First-principles data

Compound  Symmetry  System  Theory  Remark  Result
La3AuN3  P4/mmm  +1.5% uniaxial strain along [100]  SOGGA  -  density of states within about 0.2 eV of the Fermi energy 0.263 states/eV per atom; elastic strain energy 1.837 meV per atom; axial stress under uniaxial loading (tensile positive) 2.311 GPa
CaCd  Pnma  -  DFT (PBEsol)  -  density of states within about 0.2 eV of the Fermi energy 0.825 states/eV per atom; G_VRH 13.01 GPa; VRH Young's modulus 34.39 GPa; Poisson's ratio (Hill) 0.321; vL (polycrystal) 3.342 km s⁻¹; speed of sound (shear waves, polycrystal) 1.714 km s⁻¹
Ag3Pd3InSb  Imm2  -1.2% biaxial strain in the (010) plane  r2SCAN+SOC  -  density of states within about 0.2 eV of the Fermi energy 0.361 states/eV per atom
CuSnBi  R-3m  at 3 GPa  r2SCAN+SOC  doubtful  density of states within about 0.2 eV of the Fermi energy 0.415 states/eV per atom